{"compound": "monoclinic CoNi2PdGe4", "space_group": "No. 6", "method": "DFT (PBEsol)", "mean distance from the Ni site to its 10 nearest neighbours [Å]": 2.587}
{"compound": "monoclinic NiCuAl4", "space_group": "No. 12", "method": "r2SCAN meta-GGA", "mean distance from the Ni site to its 10 nearest neighbours [Å]": 2.642}
{"compound": "NiPtIn3", "space_group": "P2/m", "method": "r2SCAN meta-GGA", "mean distance from the Ni site to its 10 nearest neighbours [Å]": 2.799}